Simulation summary

Within r²SCAN+rVV10, the reaction RuO4 → RuO3* + O* at a full inhibitor layer of methanethiol (bound by MeSH → CH3S* + ½ H2; 6.3 per nm²) on clean Ru(0001) (1.57 nm² of surface per supercell) (remark: an unconfirmed saddle; other bonds change too; the inhibitors move aside, over an unknown barrier) is found to have a shorter active Ru-O distance in the transition state of 1.95 Å and a longer active Ru-O distance in the transition state of 2.34 Å.

Within r²SCAN+rVV10, the reaction [C4H10O3P]* + Ru(dmbd)(CO)3 → [C4H10O3P]Ru(dmbd)(CO)2* + CO (Ru(dmbd)(CO)3 = tricarbonyl(2,3-dimethylbutadiene)ruthenium) at a full inhibitor layer of butylphosphonic acid (bound by BuPO3H2 + OH* → PC4H10O3* + H2O; 3.4 per nm²), less one molecule per cell, on amorphous SiO2 with 4.1 OH per nm² (1.45 nm² cell) (remark: an unconfirmed saddle; one patch of a glass that a learned potential made; the reference layer relaxed to a lower form; the slab has a lower form) is found to have a length of the reacting Ru–O bond in the transition-state structure of 2.65 Å and a length of the reacting Ru–C bond in the transition-state structure of 2.61 Å.

Within r²SCAN+rVV10, the reaction [C2H3O2]* + Ru(dmbd)(CO)3 → [C2H3O2]Ru(dmbd)(CO)2* + CO (Ru(dmbd)(CO)3 = tricarbonyl(2,3-dimethylbutadiene)ruthenium) at a full inhibitor layer of acetic acid (bound by AcOH + NH2* → C2H3O2* + NH3; 4.3 per nm²), less one molecule per cell, on a-Si3N4 with an areal density of 4.3 per nm² for NH2 and 4.3 per nm² for NH (1.16 nm² of surface per supercell) (remark: an unconfirmed saddle; one patch of a glass that a learned potential made; the slab has a lower form) is found to have a length of the reacting Ru–O bond in the transition-state structure of 2.68 Å and a length of the reacting Ru–C bond in the transition-state structure of 2.58 Å.

The reaction Ru(tmm)(CO)3 → Ru(tmm)(CO)2* + CO (Ru(tmm)(CO)3 = tricarbonyl(trimethylenemethane)ruthenium) at a full inhibitor layer of acetylacetone (enol) (bound by Hacac + OH* → C5H7O2* + H2O; 2.0 per nm²) on amorphous TiO2 with 4.1 OH/nm² (1.46 nm² of surface per supercell) was studied in r²SCAN+rVV10 (remark: an unconfirmed saddle; one patch of a glass that a learned potential made), where its length of the reacting Ru–O bond in the transition-state structure equals 2.66 Å and its length of the reacting Ru–C bond in the transition-state structure equals 2.77 Å.